Crystal	System	Theory	Remark	Result
freestanding (011)-oriented Hf0.5Zr0.5O2 thin film 8 cation layers thick, cut from the ferroelectric orthorhombic Pca2_1 phase	[001] polar axis, Hf and Zr on alternating atomic planes, pristine surfaces	HSE06 on r²SCAN+rVV10 geometries	not checked against measurements; includes the effect of the field from its faces' net charge; it may have no barrier to the lower form; only metastable	surface excess energy per unit area relative to the parent crystal, averaged over both sides 1.631 J/m^2; energy with respect to the bulk monoclinic (P21/c) phase 543.5 meV per cation
freestanding (011)-oriented ZrO2 thin film 10 cation layers thick, cut from the ferroelectric orthorhombic Pca2_1 phase	polar axis along c, clean surfaces	one-shot HSE06 on r²SCAN+rVV10 orbitals and geometries	not checked against measurements; includes the effect of the field from its faces' net charge; it may have no barrier to the lower form; only metastable	surface excess energy per unit area relative to the parent crystal, averaged over both sides 1.726 J/m^2; energy with respect to the bulk monoclinic (P21/c) phase 470.0 meV per cation
substrate-free film of 6 cation layers cut parallel to (0001) from a wurtzite-type ZnO crystal (P63mc)	2×2 slab, Cl⁻ on the positive side and H⁺ on the negative side, each at a coverage of 1 per 36 Å²	r²SCAN+rVV10	not checked against measurements; unsure, as the film's gap is nearly or fully closed in r2SCAN+rVV10; includes the effect of the field from its faces' net charge	slab energy in excess of the bulk crystal and free HCl at 0 K, divided by the total area of both surfaces 0.957 J/m^2; formation energy from bulk wurtzite (P63mc) and free HCl molecules at 0 K 180.1 meV per cation